crystal	system	theory	remark	result
gaseous 1-methoxy-2-methyl-2-propanol (Hmmp)	C atom (bonded to 3 H and C; one of 2 alike), isolated-molecule calculation	r2SCAN on r2SCAN+rVV10 geometries	-	Bader charge of C (ground state) 0.01 e; Bader charge of C (with the core hole, counting its charge) -1.12 e; range of the initial-state C 1s shifts over the like atoms (highest less lowest) 0.12 eV
bare Ru(0001)	C atom (in C13H17HfO; bonded to 3 H and C; C-C 1.49 Å) of reacted Hf(MeCp)2Me(OMe) (split into C13H17HfO (on Ru) and CH3 (on Ru)), coverage 0.63 per nm²	r2SCAN on r2SCAN+rVV10 geometries	other products may be lower	Bader charge of C (ground state) 0.06 e; Bader charge of C (with the core hole, counting its charge) -1.13 e; adsorbate's gain of Bader electrons with the core hole (which overstates the charge transfer) 0.54
p(2×2) asymmetric-dimer reconstruction of clean Si(100)	C atom (in C3H8N; bonded to 3 H and C) of the adsorbed product of the step Hf(NEtMe)4 → Hf(NEtMe)3* + NEtMe*, 0.85 nm⁻² coverage	r2SCAN on r2SCAN+rVV10 geometries	the product may have lower forms	Bader charge of C (ground state) 0.00 e; Bader charge of C (with the core hole, counting its charge) -1.13 e; adsorbate's gain of Bader electrons with the core hole (which overstates the charge transfer) 0.17
bare W(110)	C atom (in C8H22MoN4; bonded to 2 H and N, and to 3 W of the surface; one of 2 alike) of reacted Mo(NMe2)4 (split into C8H22MoN4 (on W) and 2 × H (on W)), coverage 0.88 per nm²	r2SCAN on r2SCAN+rVV10 geometries	other products may be lower	Bader charge of C (ground state) -0.11 e; Bader charge of C (with the core hole, counting its charge) -0.90 e; adsorbate's gain of Bader electrons with the core hole (which overstates the charge transfer) 0.78; range of the initial-state C 1s shifts over the like atoms (highest less lowest) 0.31 eV
adsorbate-free CoSi2(111) cut to expose an intact Si-Co-Si sandwich layer	C atom (bonded to 3 C and Pt) of intact adsorbed Pt(MeCp)Me3, 0.91 nm⁻² coverage	r2SCAN on r2SCAN+rVV10 geometries	-	Bader charge of C (ground state) -0.10 e; Bader charge of C (with the core hole, counting its charge) -1.20 e; adsorbate's gain of Bader electrons with the core hole (which overstates the charge transfer) 0.58
pristine Mo(110)	C atom (in C10H9ClHf; bonded to 2 C and Hf, and to 2 Mo of the surface) of reacted HfCp2Cl2 (split into C10H9ClHf (on Mo), H (on Mo) and Cl (on Mo)), 0.89 nm⁻² coverage	r2SCAN on r2SCAN+rVV10 geometries	other products may be lower	Bader charge of C (ground state) -0.45 e; Bader charge of C (with the core hole, counting its charge) -1.24 e; adsorbate's gain of Bader electrons with the core hole (which overstates the charge transfer) 0.86
a-SiO2 with OH coverage of 4.1 nm⁻²	C atom (in C6H15O3Si; bonded to 3 H and C; one of 3 alike) of the adsorbed product of the step O-H* + Si(OEt)4 → O-Si(OEt)3* + EtOH, 0.69 nm⁻² coverage	r2SCAN on r2SCAN+rVV10 geometries	one small patch, and a learned potential made the glass; the surface is metastable, as it has a lower form; the product may have lower forms	Bader charge of C (ground state) 0.05 e; Bader charge of C (with the core hole, counting its charge) -1.10 e; adsorbate's gain of Bader electrons with the core hole (which overstates the charge transfer) 0.04; range of the initial-state C 1s shifts over the like atoms (highest less lowest) 0.33 eV
clean GaN(10-10)	C atom (in C2H6N; bonded to 3 H and N; one of 2 alike) of the adsorbed product of the step Hf(NMe2)4 → Hf(NMe2)3* + NMe2*, 1.01 nm⁻² coverage	r2SCAN on r2SCAN+rVV10 geometries	the product may have lower forms	Bader charge of C (ground state) 0.38 e; Bader charge of C (with the core hole, counting its charge) -0.76 e; adsorbate's gain of Bader electrons with the core hole (which overstates the charge transfer) 0.23